Calculated properties

With r2SCAN+D3(BJ), we obtain for an atomically thin sheet of rhombohedral TiP2S6 (R3, #146) (2L) an ionisation energy of 6.6 eV.
Calculations on rhombohedral Zn3Ni2Ti2 (R-3m, #166) with DFT (r2SCAN) yield an a-axis length of 4.226 angstrom, a c lattice constant of 18.67 angstrom, a calculated density of 7.058 g/cm³, a nearest-neighbor distance averaged over all atoms of 2.421 angstrom and a smallest interatomic separation of 2.380 angstrom.
Calculations on a (110) slab of MoWGe4 (approximately 9 Å thick) with PBEsol+DMFT yield a maximum PM-phase persistent d-shell moment of 0.181 μB, a largest instantaneous d-electron local moment of 1.788 μB and a quasi-particle mass in units of the bare band mass of 1.058.
Calculations on the orthorhombic Rh3MnSc2(100) surface (Cmmm, #65) (film 6.5 angstroms in thickness) with r2SCAN+rVV10 yield a work function Φ of 4.3 eV.